DFT results

crystal & space group & case & functional & result \\
\hline
Ag2CuAsS4 & No. 121 & - & HSE06 hybrid DFT & net magnetization 0.00 μ_B/atom \\
Ga2SiTe & No. 122 & temperature: 300 & Boltzmann equation in r2SCAN+rVV10 & mean phonon thermal conductivity κ_ph at room temperature calculated using r2SCAN with van der Waals corrections 12.2 W/m·K; lowest directional κ_L at room temperature (r2SCAN, phonon BTE) 11.10 W/m·K; r2SCAN Boltzmann-transport lattice thermal conductivity anisotropy (highest/lowest direction) at room temperature 1.14; mean fractional phonon linewidth at room temperature from r²SCAN Boltzmann transport calculations 0.58 %; fraction of the phonon thermal conductivity carried by interband tunneling at room temperature (r2SCAN BTE) 0.84 % \\